Computed values

formula & symmetry & case & functional & remark & E$_{surf}$ [J/m^2] \\
\hline
CuAu$_3$Mg$_2$ & Cmmm, #65 & (010) facet, film thickness 13.4 Å & PET-MAD-S 1.6 (machine-learned potential) & - & 1.02 \\
MnW$_4$ & I4/m, #87 & (100) facet, film thickness 3.4 Å & HISS & doubtful: it includes the strain energy of another functional's geometry & 3.28 \\
GaCuTi$_4$N$_2$ & P$\bar{6}$m2, #187 & (11$\bar{2}$0) facet, film thickness 7.4 Å & PET-OMat-S (machine-learned potential) & - & 2.03 \\
ZnRh$_4$Zr$_2$Sc & R$\bar{3}$m, #166 & (11$\bar{2}$0) facet, film thickness 11.2 Å & DFT-r2SCAN & - & 1.73 \\
AlGa$_2$Pd$_4$Sc & R$\bar{3}$m, #166 & (10$\bar{1}$0) facet, film thickness 6.3 Å & SOGGA & doubtful: it includes the strain energy of another functional's geometry & 1.66 \\
Al$_2$Co$_5$Ti$_3$ & P4/mmm, #123 & (101) facet, film thickness 11.4 Å & DFT-r2SCAN & doubtful & 2.82 \\
Bi$_2$Ir & C2/m, #12 & (001) facet, film thickness 11.7 Å & DFT-r2SCAN & - & 0.53 \\
Pd2Au & C2/c & (001) surface, 4.6 Å film & PET-MAD-S 1.6 (machine-learned potential) & - & 1.25 \\
TiMgLi$_2$O$_4$ & I$\bar{4}$m2, #119 & (100) facet, film thickness 6.0 Å & WC & doubtful: it includes the strain energy of another functional's geometry & 0.95 \\
ZrHf$_2$CN$_2$ & Immm, #71 & (010) facet, film thickness 11.4 Å & DFT-HSE06 & doubtful: it includes the strain energy of another functional's geometry & 1.71 \\
HgCaO$_2$ & P6$_3$/mmc, #194 & (11$\bar{2}$0) facet, film thickness 7.1 Å & SOGGA & doubtful: it includes the strain energy of another functional's geometry & 0.59 \\
VWO$_4$ & Pmn2$_1$, #31 & (100) facet, film thickness 7.0 Å & DFT-HSE06 & doubtful: it includes the strain energy of another functional's geometry & 1.27 \\
Al$_3$Pd$_2$Nb & P4/mmm, #123 & (101) facet, film thickness 5.6 Å & MS-PBEl & doubtful: it includes the strain energy of another functional's geometry & 1.85 \\
InAg$_2$Sr$_2$ & C2/c, #15 & (010) facet, film thickness 9.1 Å & DFT (LDA) & - & 1.02 \\
AgCu & R-3m & (11-20) surface, 8.3 Å film & DFT-r2SCAN & - & 1.19 \\
Ga3AlP2Sb2 & P3m1 & (11-20) surface, 8.2 Å film & DFT-HSE06 & doubtful: it includes the strain energy of another functional's geometry & 0.43 \\
NiK$_2$F$_4$ & I4/mmm, #139 & (001) facet, film thickness 13.0 Å & PET-OMat-S (machine-learned potential) & not the ground state & 0.19 \\
Mn$_5$V$_4$Nb & P4/mmm, #123 & (110) facet, film thickness 8.1 Å & PET-OMat-S (machine-learned potential) & - & 2.69 \\
vacancy-ordered double perovskite SnCs$_2$Br$_6$ & - & (111) facet, film thickness 12.5 Å & DFT (LDA) & doubtful: it includes the strain energy of another functional's geometry & 0.13 \\
Ga2Al3P4As & Imm2 & (010) surface, 5.8 Å film & DFT-HSE06 & - & 0.96 \\
Al$_2$GaCa & Pnma, #62 & (001) facet, film thickness 11.3 Å & DFT-r2SCAN & - & 0.94 \\
Cd$_3$Mg$_2$S$_4$Se & Imm2, #44 & (100) facet, film thickness 8.2 Å & DFT-HSE06 & - & 0.45 \\
Al$_2$Ga$_3$PAs$_4$ & Cm, #8 & (010) facet, film thickness 6.0 Å & WC & doubtful: it includes the strain energy of another functional's geometry & 0.85 \\
Al$_6$Au$_3$Co & P3m1, #156 & (11$\bar{2}$0) facet, film thickness 6.3 Å & DFT-PBEsol & - & 1.27 \\
Zn$_2$Ag$_2$MgSr & P$\bar{3}$m1, #164 & (11$\bar{2}$0) facet, film thickness 9.0 Å & DFT-r2SCAN & - & 0.89 \\
SrMoNiP2 & I-4m2 & (100) surface, 3.9 Å film & PBEsol+SOC & - & 1.41 \\
In$_2$Au$_3$Pd$_4$ & C2/m, #12 & (100) facet, film thickness 8.3 Å & SevenNet-l3i5 (machine-learned potential) & - & 1.10 \\
FeHf$_4$Si & P4/mcc, #124 & (110) facet, film thickness 9.0 Å & DFT (LDA) & doubtful: it includes the strain energy of another functional's geometry & 2.19 \\
La2AgSi3 & P-6m2 & (11-20) surface, 4.2 Å film & DFT-PBEsol & - & 1.22 \\
Zr$_5$Se$_4$ & I4/m, #87 & (110) facet, film thickness 14.6 Å & DFT-HSE06 & doubtful: it includes the strain energy of another functional's geometry & 0.53 \\
NiPd$_2$ & Immm, #71 & (001) facet, film thickness 12.2 Å & DFT-HSE06 & doubtful: it includes the strain energy of another functional's geometry & 1.10 \\
Ti7Co6 & R-3m & (10-11) surface, 4.2 Å film & DFT-PBEsol & - & 2.78 \\